{"compound": "O vacancy decorated with NH near the interface of amorphous HfO2 on amorphous In2O3", "system": "a-In2O3 side of interface 1, d = 1.3 Å", "method": "r²SCAN", "remark": "one site in one model; one charge is only metastable; the glass itself may hold the carrier; the passivant doesn't stay bonded at the defect; the defect moves or rebonds away from this site; a nearby site is lower; a lower state of another sort isn't counted; includes a wider rearrangement of the stack; an unsure charge correction; its depth differs with its charge; the same calculation in HSE06 missed its lab check", "transition level above valence band of amorphous In2O3 (+5/+4) [eV]": 2.02}